First-principles data

the reaction SiH2OC(CH3)(CHC(CH3)(O))* → acac* + SiH2* on Ru(10-11), acac: acetylacetonate by r²SCAN+rVV10//rev-vdW-DF2 (remark: the same calculation in rev-vdW-DF2 missed its lab check; the barrier may be too low, as DFT didn't follow the whole path) => barrier height from the adsorbed reactant to the transition state 0.09 eV
Ir_Rh substitutional defect 0.8 Å beneath the Si-terminated MnP-type RhSi(011) surface, axes b < a < c by r²SCAN+rVV10 on rescaled rev-vdW-DF2 geometries (remark: the same calculation in rev-vdW-DF2 missed its lab check on pure metals) => reaction energy ΔE for host + Ir(s) → Ir-substituted host + Rh(s) 0.21 eV, segregation energy relative to the equivalent site 3.3 Å below the surface (negative if this site is favored) 0.01 eV
reaction 3 WO2Cl2(g) + 4 CO(g) → W(s) + 2 WOCl3(g) + 4 CO2(g) by RPBE//rev-vdW-DF2 (remark: this method missed its lab check, putting depositions too far uphill) => ZPE-uncorrected reaction energy (electronic energies only) -0.66 eV, free energy of reaction, ΔGr, at 200 °C and a partial pressure of 1 bar for each gas 0.47 eV, free energy of reaction, ΔGr, at 300 °C and a partial pressure of 1 bar for each gas 0.65 eV, free energy of reaction, ΔGr, at 400 °C and a partial pressure of 1 bar for each gas 0.83 eV
protonolysis reaction Ta(OH)2I3(g) + H2O(g) → Ta(OH)3I2(g) + HI(g) by PBE0-D3(BJ)//ωB97X-D3(BJ) (remark: the same calculation in ωB97M-V missed its lab check on activation energies) => 298 K enthalpy of the transition structure for elementary step 1 of 2 on the singlet PES relative to infinitely separated reactants -13.6 kJ mol⁻¹